DFT results

crystal & system & method & remark & result \\
\hline
clean (100) surface of TiN & inhibitor layer of (dimethylamino)dimethyl(3,3,3-trifluoropropyl)silane (bound by SiMe2(C2H4CF3)(NMe2) → SiC7H15NF3* + ½ H2), supercell area of 1.78 nm² & r2SCAN+rVV10 & this method missed its lab check on layers' densities and losses; this layer may not form & differential reaction energy per molecule between coverages of 0 and 0.6 nm⁻² -1.19 eV \\
clean (110) surface of tungsten & reaction [C5H7O2]* + WF6 → F* + [C5H7O2]WF5* at a full inhibitor layer of acetylacetone (enol) (bound by Hacac → C5H7O2* + ½ H2; 2.7 per nm²), supercell area of 1.48 nm² & r2SCAN+rVV10 & - & W–O distance between the reacting atoms in the transition state 2.08 Å; TS W···F distance, shorter reacting contact 1.99 Å; longer forming-or-breaking W-F distance at the TS 2.43 Å \\